Calculations on CsRhF6 [R-3] with r2SCAN yield a net magnetic moment μ of 0.25 μ_B/atom.
Calculations on Ti2Pt2Ni2InAl [P-4m2] with PBEsol yield a mean atomic volume of 14.5 Å3/atom.
Calculations on KH2SI [Pmma] with r2SCAN yield a minimum optical phonon frequency ω_min at the Γ point (imaginary modes negative) of 25.62 cm-1, a mean clamped-ion dielectric constant of 2.538 and an orientationally averaged refractive index in the long-wavelength limit of 1.593.
Calculations on Sc6Se3Te2O [C2/m] with HSE12s yield a computed energy band gap of 0.00 eV.
With r2SCAN, we obtain for ordered PbSi0.5Ge1.5 [Cm] a formation energy from the elements of 0.19 eV atom⁻¹.
With PBEsol+D3, we obtain for Ga2AlNP2 [P3m1] (+3% (0001) biaxial strain, out-of-plane dimension fixed) an energy relative to the unstrained structure of 20.44 meV/atom and a half-trace of the in-plane stress tensor (compression negative) of 5.971 GPa.
Calculations on In6AsPS4 [C2/m] with r2SCAN yield an average distance from the In site to its 6 nearest neighbors of 2.802 Å.
Calculations on TiV2 [Fd-3m] with PBEsol yield a minimum optical phonon frequency ω_min at the Γ point (imaginary modes negative) of -121.7 cm-1.